DFT results

formula	system	theory	remark	result
Hf(MeCp)2Me(OMe) adsorbed on hydroxylated α-Al2O3(0001), with 15.3 bridging OH per nm²	coverage 0.73 per nm², intact	RPBE-D3//r²SCAN+rVV10	not checked against measurements	energy of adsorption, negative when adsorption is favorable -1.10 eV
SiMe2Cl2 adsorbed on fluorinated monoclinic HfO2(-111), with 18.3 F per nm²	coverage 0.76 per nm², intact	rev-vdW-DF2//r²SCAN+rVV10	not checked against measurements; the surface is metastable, as it has a lower form	energy of adsorption, negative when adsorption is favorable -0.44 eV
HF adsorbate on a Si/Ti-terminated (131) slab of C54-type TiSi2 (bulk axes a < b < c)	-	rev-vdW-DF2	this method missed its lab check	E_ad (negative = bound) -0.81 eV
acetic acid adsorbed on fluorinated monoclinic ZrO2(-111), with 18.0 F per nm²	coverage 0.75 per nm², intact	HSE06-D3//r²SCAN+rVV10	not checked against measurements; the surface is metastable, as it has a lower form; a bond of the surface opens	energy of adsorption, negative when adsorption is favorable -1.46 eV
(3-aminopropyl)triethoxysilane adsorbed on amorphous SiO2 with 4.1 OH per nm²	coverage 0.69 per nm², intact	HSE06-D3//r²SCAN+rVV10	the same calculation in r2SCAN+rVV10 missed its lab check; one small patch, and a learned potential made the glass; the surface is metastable, as it has a lower form	energy of adsorption, negative when adsorption is favorable -1.87 eV
MeSO3H adsorbed on hydroxylated anatase TiO2(001), with 4.7 terminal OH per nm²	coverage 0.78 per nm², intact	RPBE-D3//r²SCAN+rVV10	not checked against measurements; the real surface's reconstruction is left out; at best metastable, as a reacted form is lower in r2SCAN+rVV10	energy of adsorption, negative when adsorption is favorable -0.86 eV
iPrOH adsorbed on bare Rh(111)	coverage 1.01 per nm², intact	vdW-DF2	the same calculation in r2SCAN+rVV10 missed its lab check	energy of adsorption, negative when adsorption is favorable -0.63 eV
GaEt3 adsorbed on fluorinated wurtzite ZnO(10-10), with 11.9 F per nm²	coverage 0.75 per nm², intact	rev-vdW-DF2//r²SCAN+rVV10	not checked against measurements; partly dissociated, with a bond stretched by over 18%; the surface is metastable, as it has a lower form; at best metastable, as a reacted form is lower in r2SCAN+rVV10; a bond of the surface opens	energy of adsorption, negative when adsorption is favorable -1.12 eV
CpH adsorbed on Si-terminated IrSi(011) (axes b < a < c)	-	optB88-vdW//rev-vdW-DF2	the same calculation in rev-vdW-DF2 missed its lab check	E_ad (negative = bound) -1.73 eV; formation energy w.r.t. CH4(g) + H2(g) 4.24 eV
H2O adsorbed on unsupported graphene	coverage 0.77 per nm², intact	RPA@PBEsol//r²SCAN+rVV10	-	energy of adsorption, negative when adsorption is favorable -0.09 eV
In(acac)3 adsorbed on bare β-Ga2O3(010)	coverage 0.49 per nm², intact	r²SCAN+rVV10	not checked against measurements; partly dissociated, with a bond stretched by over 18%; the surface is metastable, as it has a lower form	energy of adsorption, negative when adsorption is favorable -5.68 eV
H2S/a-InGaZnO4 with 6.9 surface OH groups per nm²	coverage 0.86 per nm², intact	RPA+rSE@PBEsol//r²SCAN+rVV10	not checked against measurements; one small patch, and a learned potential made the glass; the surface is metastable, as it has a lower form; at best metastable, as a reacted form is lower in r2SCAN+rVV10	energy of adsorption, negative when adsorption is favorable -0.55 eV
pyridine adsorbed on Mo(110), with half a layer of O in threefold hollows (2×1)	coverage 0.89 per nm², intact	vdW-DF2	not checked against measurements	energy of adsorption, negative when adsorption is favorable -0.83 eV
SiH2Cl2(ads) on β-Si3N4(0001), surface termination 6.0 NH2/nm² + 6.0 NH/nm²	coverage 0.67 per nm², intact	ωB97M-V//r²SCAN+rVV10	not checked against measurements	energy of adsorption, negative when adsorption is favorable -0.65 eV
HfCl4 adsorbed on fluorinated hexagonal La2O3(0001), with 15.0 F per nm²	coverage 0.83 per nm², intact	r²SCAN+rVV10	not checked against measurements; one of several forms of this termination; the surface is metastable, as it has a lower form; a bond of the surface opens	energy of adsorption, negative when adsorption is favorable -2.13 eV
NH3 adsorbed on Ge(100)-(2×1), with one OH and one H on each dimer, and every OH on the same side of the row	coverage 0.78 per nm², intact	RPA@PBEsol//r²SCAN+rVV10	not checked against measurements	energy of adsorption, negative when adsorption is favorable -0.54 eV
Br2 adsorption on Si(100)-2×1 with a single H on each atom of every dimer	coverage 0.85 per nm², intact	ωB97M-V//r²SCAN+rVV10	not checked against measurements; at best metastable, as a reacted form is lower in r2SCAN+rVV10	energy of adsorption, negative when adsorption is favorable -0.21 eV
iPrOH adsorbed on a free monolayer of WSe2	coverage 0.66 per nm², intact	HSE06-D3//r²SCAN+rVV10	not checked against measurements	energy of adsorption, negative when adsorption is favorable -0.45 eV
MoCl5/TiN(100), clean surface	coverage 0.86 per nm², intact	rev-vdW-DF2	the same calculation in r2SCAN+rVV10 missed its lab check	energy of adsorption, negative when adsorption is favorable -5.74 eV
H adatom on clean Ag(111)	coverage 0.87 per nm²	r²SCAN+rVV10	this method missed its lab check	energy of adsorption, negative when adsorption is favorable -2.23 eV; adsorption energy referenced to half a gas-phase H2 molecule 0.11 eV
H2 adsorbed on Al-terminated RuAl(100) precovered with 1.9 tmm per nm²	1.07 nm² cell, tmm: trimethylenemethane	rev-vdW-DF2	this method missed its lab check on clean surfaces	E_ad (negative = bound) -0.07 eV; adsorption energy difference from the bare surface (positive if weaker) -0.03 eV
O3 on pristine cubic (bixbyite) Y2O3(111)	coverage 0.52 per nm², intact	RPBE-D3//r²SCAN+rVV10	its spin isn't that in which it was relaxed; the gap nearly closes, so it's sensitive to the cell and method	energy of adsorption, negative when adsorption is favorable -1.29 eV
Cl2/InP(110), clean surface	coverage 0.68 per nm², intact	ωB97M-V//r²SCAN+rVV10	the same calculation in r2SCAN+rVV10 missed its lab check; at best metastable, as a reacted form is lower in r2SCAN+rVV10	energy of adsorption, negative when adsorption is favorable -0.07 eV
Ga(NMe2)3 adsorbed on bare Cu(111)	coverage 0.67 per nm², intact	r²SCAN+rVV10	this method missed its lab check; counts from the monomer, though the vapour can be largely dimers	energy of adsorption, negative when adsorption is favorable -2.27 eV
MeOH adsorbed on fluorinated bixbyite In2O3(111), with 3.4 bridging F per nm²	coverage 0.56 per nm², intact	r²SCAN+rVV10	not checked against measurements	energy of adsorption, negative when adsorption is favorable -1.33 eV
O3 on clean Si0.5Ge0.5(100)-p(2×2) with buckled dimers	coverage 0.82 per nm², intact	r²SCAN+rVV10	this method missed its lab check; one random arrangement of the alloy; at best metastable, as a reacted form is lower in r2SCAN+rVV10	energy of adsorption, negative when adsorption is favorable -4.51 eV
HNMe2 adsorbed on bare Ti(0001)	coverage 0.84 per nm², intact	vdW-DF2	the same calculation in r2SCAN+rVV10 missed its lab check	energy of adsorption, negative when adsorption is favorable -1.15 eV
CH3CHNCH3 adsorbed on Al/Ni-terminated NiAl(110)	-	RPBE//rev-vdW-DF2	the same calculation in rev-vdW-DF2 missed its lab check	E_ad (negative = bound) -0.24 eV; formation energy E_f with respect to gaseous CH4, NH3 and H2 3.56 eV
CF on H-covered Ru(0001) (θ_H = 1 ML, fcc hollows)	coverage 0.99 per nm², intact	RPBE	not checked against measurements; at best metastable, as a reacted form is lower in r2SCAN+rVV10; a bond of the surface opens	energy of adsorption, negative when adsorption is favorable -3.62 eV
HfCp(NMe2)3 adsorbed on Ir(111), with a quarter layer of O in fcc hollows (2×2)	coverage 0.98 per nm², intact	vdW-DF2	not checked against measurements	energy of adsorption, negative when adsorption is favorable -1.26 eV
HCN* on tetragonal MoSi2(110) (Mo/Si termination)	-	r²SCAN+rVV10//rev-vdW-DF2	the same calculation in rev-vdW-DF2 missed its lab check	E_ad (negative = bound) -2.38 eV; formation energy E_f with respect to gaseous CH4, NH3 and H2 1.20 eV
HCOOH adsorbed on bare rutile SnO2(110)	coverage 0.78 per nm², intact	HSE06-D3//r²SCAN+rVV10	depends on the slab's thickness; at best metastable, as a reacted form is lower in r2SCAN+rVV10	energy of adsorption, negative when adsorption is favorable -1.42 eV